First-principles data

With GGA-PBEsol, we obtain for MgZnO2 (space group P3m1) (-3% uniaxial strain along [0001], other dimensions held) a minimum optical phonon frequency ω_min at the Γ point (imaginary modes negative) of 134.8 cm-1.

With HSEsol, we obtain for a two-dimensional (2D) nanosheet of SnGeSSe (+1% in-plane biaxial strain) a computed smallest valence-to-conduction band gap at the same k-point of 1.655 eV.

Calculations on Cu2WS2Se2 (space group P2, monoclinic) (+4.5% [010] uniaxial strain) with rev-vdW-DF2 yield an a of 5.302 Å, a unit cell dimension b of 5.693 Å, a lattice parameter c of 5.432 Å, a D_calc of 5.398 g/cm³, a mean distance to the closest neighbouring atom of 2.307 Å and a shortest Cu nearest-neighbour distance of 2.302 Å.

Calculations on strontium nickel tungstate (space group I4/m, tetragonal) with DFT-LDA yield a magnetic moment of 0.2 μB/atom.

Calculations on Sn2Ge2SSe3 (space group Pm) (+1.8% shear strain between [010] and [001]) with HSE06@PBE yield a computed energy gap of 1.1 eV.

Calculations on LiPSe2 (space group Cc, monoclinic) with GGA-PBE yield a hole effective mass mh* harmonically averaged over directions of 0.581 m_e, a Hill shear modulus of 13.53 GPa, an aggregate Young's modulus Y (VRH) of 32.92 GPa, a maximum phonon frequency at Γ (simulation cell) of 385.7 cm-1, a Poisson's ratio (Hill) of 0.217 and a vL (polycrystal) of 3.181 km s⁻¹.

With PET-OMAD-S (machine-learned potential), we obtain for cadmium magnesium sulfide (CdMgS2) (space group R3m, rhombohedral) a minimum optical phonon frequency ω_min at the Γ point (imaginary modes negative) of 57.83 cm-1.

With GGA-PBEsol, we obtain for beta-cobalt metal (remark: doubtful) a bulk modulus of 253 GPa. Experiment gives it a bulk modulus of 187 GPa (fcc).

With GGA-PBEsol, we obtain for Pb4SeSTe2 (space group P4/mmm, tetragonal) ([001]–[110] shear strain: +1.5%) an E_strained − E_unstrained of 0.206 meV/atom and a τ_shear of 0.194 GPa.

With GGA-PBEsol, we obtain for scandium indium nitride (ScInN2) (space group P-6m2, hexagonal) (+3.6% strain along [0001], no Poisson relaxation) a mean distance to the closest neighbouring atom of 2.149 Å, a shortest In nearest-neighbour distance of 2.149 Å and a longest In bond length in the first coordination shell of 2.407 Å.

Calculations on Zr3Se4Te2 (space group C2/m) (at 1.5 GPa) with GGA-PBE yield an a of 6.594 Å, a unit cell dimension b of 11.42 Å, a lattice parameter c of 6.443 Å, a D_calc of 5.783 g/cm³, a mean distance to the closest neighbouring atom of 2.728 Å and a mean distance d_avg of the 6 nearest atoms from the Zr site of 2.760 Å.

Calculations on Ge3N2O3 (space group Cmc21, orthorhombic) with GGA-PBEsol (remark: doubtful: it includes the strain energy of another functional's geometry) yield a formation energy per atom of -0.9 eV/atom.

With GGA-PBEsol, we obtain for V2CrTa3C6 (space group C2/m) a formation energy per atom of -0.5 eV/atom.

Calculations on B4AlSbAs4 (space group Cm, monoclinic) ([010]–[001] shear strain: +4.5%) with WC (remark: doubtful) yield a me* of 0.39 m_e.

With DFT-LDA, we obtain for CsPbFBr2 (space group P4/mmm, tetragonal) (-0.75% [110] uniaxial strain) a mean atomic volume of 32 Å^3/atom.

With r2SCAN meta-GGA, we obtain for nickel monosilicide (space group Pmmn, orthorhombic) a formation energy per atom of -0.4 eV/atom. Experiment gives NiSi (Pnma) a formation enthalpy of -89.6 kJ/mol (298 K).